Simulation summary

According to HSE06, neutral interstitial lanthanum in LaAg3Zn2 (space group P6/mmm, no. 191) (36-atom host supercell) (remark: doubtful: a label or description may not fit the structure that was computed) has a density of states within about 0.4 eV of the Fermi level of 0.399 states/eV per atom.
At the HSE06 level, a neutral carbon interstitial in YNi2Ga (space group P63/mmc, no. 194) (32-atom host supercell) shows a density of states within about 0.4 eV of the Fermi level of 0.451 states/eV per atom.